Simulation summary

ωB97M-V/SMD//B3LYP-D4 run on aqueous cleavage of the Si-O bond of Si(OH)2-O in the ring Si(OH)2O(SiH2O)4 (a cluster model of SiO2) by two HF, 3 additional explicit water molecules, 1 M preassociated etchant, associative pathway (remark: this method missed its lab check) finished: Gibbs free energy of association of the separated reactants into the reactant complex at 25 °C = 28.4 kJ mol⁻¹, Gibbs activation energy ΔG‡ of TS1 measured from the separate reactants (2 H transfers with formation of the Si-F bond, 25 °C) = 50.5 kJ mol⁻¹, Gibbs energy change from the separated reactants to the first intermediate (adduct) at 25 °C = 39.2 kJ mol⁻¹, Gibbs energy ΔG of transition state 2 (transfer of hydrogen) relative to the infinitely separated reactants at 25 °C = 42.6 kJ mol⁻¹, relative free energy at 25 °C of the adduct formed as the second intermediate, with the sum of the isolated reactants set to zero = 37.8 kJ mol⁻¹, relative free energy of the product complex (PC) at 25 °C, with the sum of the isolated reactants set to zero = 14.3 kJ mol⁻¹